Computed values

interstitial hydrogen in low-density amorphous InGaZnO₄ (5.53 g/cm³), structure 7, 168 atoms per cell by HSE06 (relaxed in HSE06) + transition-state theory with r2SCAN prefactors (remark: a learned potential made the glass; the activation energy is too high, to judge by measurements) -> effective activation energy of defect diffusion, charge state +1, 100 to 400 °C 1.17 eV, base-10 logarithm of the diffusivity prefactor D_0 in cm²/s in the +1 charge state, 100–400 °C -1.2
gas-phase dissociative electron attachment e⁻ + Ti(NMe2)4 → Ti(NMe2)3 + NMe2⁻ by r2SCAN-D4//ωB97X-D3(BJ) (remark: not checked against measurements) -> 0 K thermochemical threshold energy 2.93 eV
Ge, complex of gallium at a substitutional site and a monovacancy, total magnetic moment 0 μB for q = -1 and 1 μB for q = -2 by hybrid DFT (HSE06) (remark: the spin is unsure; depends on the cell's size) -> mass-weighted structural difference ΔQ = (Σ m_i ΔR_i²)^½ between charge states -1 and -2 2.34 amu^½ Å, peak atomic displacement for the -1/-2 charge-state pair 0.11 Å
Pca2_1 HfO₂ (101) slab in vacuum (8 cation layers), polar along c, both faces bare by HSE06 on r2SCAN+rVV10 geometries (remark: not checked against measurements; includes the effect of the field from its faces' net charge; it may have no barrier to the lower form; only metastable) -> surface excess energy per unit area relative to the parent crystal, averaged over both sides 1.923 J/m^2, energy with respect to the bulk monoclinic (P21/c) phase 618.5 meV per cation
a-InGaZnO (In:Ga:Zn = 1:2:1), O atom (neighbours Ga at 1.88 Å (which has 3 O), In at 2.10 Å (6 O), In at 2.24 Å (6 O); 3.44 Å from the defect) at an O vacancy (charge +1; the missing O was bonded to 1 In, 1 Ga and 1 Zn; nearest metals Ga at 1.9 Å, Zn at 2.0 Å, In at 2.9 Å, Ga at 3.1 Å and Ga at 3.2 Å) by LAK on r2SCAN geometries (remark: a learned potential made the glass; this form is never the stable one in HSE06) -> s-orbital spin population in the atom's PAW sphere 0.006 electrons, l = 1 projected spin population in the atom's PAW augmentation sphere 0.071 electrons
gas-phase oxidative addition of H₂O to PtCl₂(CO) to form PtH(OH)Cl₂(CO) by transition-state theory with Eckart tunneling on ωB97M-V//ωB97X-D3(BJ) (remark: this method missed its lab check on rates; may be far slower at low pressure; the pair may be trapped as a complex) -> decadic logarithm of the fraction of reactive collisions in the infinite-pressure limit at 100 °C -16.8, decadic logarithm of the fraction of reactive collisions in the infinite-pressure limit at 200 °C -14.1, decadic logarithm of the fraction of reactive collisions in the infinite-pressure limit at 300 °C -12.4, decadic logarithm of the fraction of reactive collisions in the infinite-pressure limit at 400 °C -11.1
RuO₄ adsorbed on the Al-terminated (100) face of RuAl after preadsorption of 4.7 C₂H₅ species per nm², slab area 1.07 × 10⁻¹⁴ cm² per cell by RPBE//rev-vdW-DF2 (remark: the same calculation in rev-vdW-DF2 missed its lab check on clean surfaces; the layer rearranges into a higher form than its reference, and a lower one may exist; the surface itself rearranges) -> change in adsorption energy relative to the clean surface (positive = weaker binding) 2.67 eV
amorphous indium-gallium oxide (3:1 In:Ga), In atom (bonded to 6 O; to 5 O without the defect; 2.71 Å from the defect) at interstitial H (charge +1; as a hydroxyl; nearest metals In at 2.5 Å, In at 2.7 Å, In at 2.7 Å, In at 2.9 Å and In at 3.2 Å) by LAK on r2SCAN geometries (remark: such values missed their lab check, which had only other elements; a learned potential made the glass) -> QCC C_Q for In-115 133 MHz